DFT results

r²SCAN+rVV10//rev-vdW-DF2 gives CH3CHC(O)CHCCHC(ads) → CH2CHC(O)CHCCHC(ads) + H(ads) on the Ru(0001) surface (remark: the same calculation in rev-vdW-DF2 missed its lab check) an activation barrier from the adsorbed reactant of 0.30 eV.